First-principles data

formula	space group	system	functional	electron effective mass [m0]	experiment
h-tungsten(VI) oxide	P6/mmm, hexagonal	+1% (11-20) biaxial strain	LAK	0.31	unstrained WO3 (P21/c): electron mass = 0.9 m_e (298 K, approximate value)
C12H12Cl4N2Pt	P-1, triclinic	-	r²SCAN+rVV10	0.91	-
BaSrTl4O4	P2/m, monoclinic	-	r²SCAN+rVV10	0.31	-
Ba2Y2S5	Ima2, orthorhombic	-	BLYP	0.46	-